Simulation summary

Task: estimate the r2SCAN result for scandium manganese arsenide (Sc6MnAs2) (P-62m).
Answer: cell volume per atom 19.8 Å^3/atom

Task: estimate the SOGGA result for calcium rhodium indium germanide (Ca3RhIn3Ge2) (P-62m) (remark: doubtful: it includes the strain energy of another functional's geometry).
Answer: formation energy per atom -0.57 eV atom⁻¹

Task: estimate the r2SCAN result for the (110) surface of Sc3Se2S2 (C2/m) (3.5 Å film) (remark: doubtful: a missing or small moment may come from starting with too little spin, or none).
Answer: D(E) averaged from about 0.2 eV below to about 0.2 eV above EF 0.740 states/eV per atom

Q: What does HSE06 give for Mn2GeI6 (P-31m) (remark: not the ground state)?
A: The max. atomic spin moment ms is 4.538 μ_B.

Q: What does r2SCAN give for Cu3SbS4 (Fmm2)?
A: The D(E) averaged from about 0.4 eV below to about 0.4 eV above EF is 0.231 states/eV per atom.

Task: estimate the r2SCAN result for a niobium-for-zinc substitution in trirutile zinc tantalate (1 in 4).
Answer: total magnetic moment per cell 2.924 μ_B and max. atomic spin moment ms 1.125 μ_B

Task: estimate the HSE06 result for a (110)-oriented lead hexafluorozirconate surface (Cmme) (6.2 Å film).
Answer: E_vac − E_CBM 2.38 eV

Task: estimate the MACE-MPA-0 (machine-learned potential) result for a (110)-oriented ZnCaTeO5 surface (C2/c) (10.1 Å film).
Answer: surface energy 0.64 J/m^2

Task: estimate the r2SCAN+SOC result for a (100)-oriented surface of Pd7Cu5 intermetallic (C2/m) (7.2 Å film) (remark: doubtful: the cells may differ in a second way, such as a distortion that only some of them made, so their differences needn't come from the stated change).
Answer: E_vac − EF 4.98 eV

Task: estimate the r2SCAN result for Co2Al3 intermetallic (P-3m1).
Answer: length of lattice vector a 3.987 Å, lattice parameter c 4.837 Å, mass density 4.959 g/cm^3, mean NN distance 2.403 Å and mean bond length at the Co site for 11-fold coordination 2.514 Å

Task: estimate the PBEsol result for a lead-for-bismuth substitution in Nb3Bi intermetallic (Pm-3n) (1 in 8).
Answer: D(E) averaged from about 0.4 eV below to about 0.4 eV above EF 0.792 states/eV per atom

Q: What does PBEsol give for a (10-11)-oriented surface of Ta6Ni7 intermetallic (R-3m) (12.3 Å film)?
A: The E_vac − EF is 4.37 eV.

Q: What does r2SCAN give for RuCo4Ni (Amm2)?
A: The cell volume per atom is 11.3 Å^3/atom.

Q: What does PBEsol+DMFT give for a neutral vacant iridium site (site 1 of 2) in MoIr6Rh intermetallic (P-6m2) (24-atom cell)?
A: The largest paramagnetic-state d-shell local moment at long times is 0.108 μ_B and the max. d-shell μ_inst is 1.769 μ_B.

Q: What does HSE06 give for a neutral vacant oxygen site (next to 3 Mg and 1 Sn) in Sn2Mg2GeO8 (C2/m) (26-atom cell)?
A: The computed widest gap in the density of states around EF is 2.842 eV and the computed energy gap between occupied and unoccupied states is 2.842 eV.

Task: estimate the r2SCAN+D3(BJ) result for ordered Zr0.25Ti0.75Te3 (Cm).
Answer: cell volume per atom 27.7 Å^3/atom

Task: estimate the r2SCAN result for a lithium-for-sodium substitution in ordered K0.5Na0.5TaO3 (Fm-3m) (1 in 4).
Answer: substitutional energy 0.13 eV

Task: estimate the LDA result for BaSi4O9 (P-6c2) (remark: doubtful: it includes the strain energy of another functional's geometry).
Answer: formation energy per atom -3.25 eV atom⁻¹

Task: estimate the HSE06 result for Pd3Sn intermetallic (R-3m).
Answer: computed Eg 0.00 eV

Task: estimate the r2SCAN result for the (010) surface of Ag2PdF4 (P21/c) (8.7 Å film) (remark: doubtful: it includes the strain energy of another functional's geometry).
Answer: surface energy 0.46 J/m^2

Task: estimate the PBEsol result for a film, in (110) orientation, of niobium monoxide (about 10 Å thick, with W for the outermost Nb).
Answer: mean NN distance 1.992 Å, geometric thickness (center to center of the outermost atoms) 8.549 Å and distance from a substituted site to the nearest host atom in the film 1.940 Å

Task: estimate the r2SCAN result for NaSr2LaS4 (P2/m).
Answer: length of lattice vector a 7.230 Å, b lattice parameter 4.249 Å and lattice parameter c 7.273 Å

Task: estimate the r2SCAN+rVV10 result for PtPdSi2S6 (Cm).
Answer: median optical transition energy 5.498 eV

Task: estimate the r2SCAN result for an yttrium-for-strontium substitution (site 2 of 4) in ordered Sr0.7Ca0.3 (P-1) (1 in 21).
Answer: D(E) averaged from about 0.4 eV below to about 0.4 eV above EF 1.226 states/eV per atom

Task: estimate the HSE06 result for a (110) film of Au2AgZn (about 10 Å thick).
Answer: computed Eg 0.00 eV

Q: What does PBEsol give for TiCoSn intermetallic (Pnma)?
A: The Debye temperature from elastic wave velocities is 368.4 K.

Q: What does rev-vdW-DF2 give for an indium-for-tin substitution in barium stannate (Imma) (1 in 6)?
A: The computed widest gap in the density of states around EF is 1.366 eV and the computed energy gap between occupied and unoccupied states is 0.000 eV.
As measured, undoped BaSnO3 (perovskite, Pm-3m) has a band gap of 3.1 eV.

Q: What does PET-MAD-S 1.6 (machine-learned potential) give for a neutral vacant thallium site in WTl2Cl4Br2 (C2/m) (36-atom cell, from the pure elements)?
A: The formation enthalpy is 0.83 eV.

Q: What does HSE06 give for ordered Hf1.5Zr0.5Ni3 (Cm)?
A: The formation energy per atom is -0.33 eV atom⁻¹.

Task: estimate the HISS result for InTaO3 (C2/m).
Answer: conduction-band effective mass 0.60 m_e

Q: What does GW (G0W0 from r2SCAN) give for Zr substituting for Hf (site 1 of 3) in Hf3SnO8 (P2) (1 in 6)?
A: The computed widest gap in the density of states around EF is 5.700 eV and the computed energy gap between occupied and unoccupied states is 5.700 eV.

Q: What does r2SCAN+D3(BJ)-ATM give for the (100) surface of Ti2TaGe2 (P4/mbm) (13.5 Å film)?
A: The surface energy is 2.75 J/m^2.